AuRbSe (Cmcm), Rb_Au⁰, under +1.5% of biaxial strain in the (001) plane, 24-atom cell, from the pure elements
functional: LDA
remark: doubtful: it includes the strain energy of another functional's geometry
E_form: -1.26 eV

molybdenite (MoS2) (P6_3/mmc), S_Mo⁰, under +1% of biaxial strain in the (0001) plane, 24-atom cell, Mo-rich
functional: MACE-MPA-0+D3(BJ) (machine-learned potential)
E_form: 6.79 eV

sulvanite-type TaCu3Se4, V_Se⁰, 32-atom cell, from the pure elements
functional: PBE
E_form: 3.63 eV

TaGaC2 (R3m), Ga_Ta⁰, 28-atom cell, from the pure elements
functional: PBEsol
remark: doubtful: it includes the strain energy of another functional's geometry
E_form: 3.22 eV

ordered GaAs0.75P0.25 (P-43m), V_P⁰, 32-atom cell, from the pure elements
functional: PBE+D3
remark: doubtful: it includes the strain energy of another functional's geometry
E_form: 3.32 eV

Ge2SiC (P3m1), Ge_C⁰, 36-atom cell, from the pure elements
functional: PBE
E_form: -1.60 eV

WMoO6 (P4mm), neutral O vacancy (next to 1 W), 32-atom cell, from the pure elements
functional: PBE
E_form: 3.18 eV

LaCuOS (P4/nmm), neutral La vacancy, under +1% of biaxial strain in the (001) plane, 32-atom cell, from the pure elements
functional: PET-OMat-S (machine-learned potential)
E_form: 8.87 eV

WNb3Si8 (Immm), V_Si⁰ (site 1 of 3), 36-atom cell, from the pure elements
functional: SevenNet-0 (machine-learned potential)
E_form: 1.34 eV

hexagonal CdTe, V_Cd⁰, 36-atom cell, Cd-rich
functional: MACE-MPA-0 (machine-learned potential)
E_form: 1.42 eV

SiGe (Imm2), neutral Si vacancy (site 3 of 5), 30-atom cell, Si-rich
functional: SevenNet-l3i5 (machine-learned potential)
E_form: 1.82 eV

Pb2ZrTiO6 (Pm), neutral Pb vacancy, 30-atom cell, from the pure elements
functional: PBE
remark: doubtful: it includes the strain energy of another functional's geometry
E_form: 3.43 eV

NiFeB2 (Amm2), V_Fe⁰, 24-atom cell, from the pure elements
functional: PBEsol
E_form: 1.86 eV

orthorhombic OsB2, V_B⁰, 24-atom cell, B-rich
functional: r2SCAN
E_form: 0.94 eV

galena (PbS), V_S⁰, 32-atom cell, Pb-rich
functional: PBEsol
remark: doubtful: it includes the strain energy of another functional's geometry
E_form: 1.17 eV

ordered NbAs0.375P0.625 (Cm), P_Nb⁰ (site 7 of 8), 32-atom cell, from the pure elements
functional: PET-MAD-S 1.6 (machine-learned potential)
E_form: 3.69 eV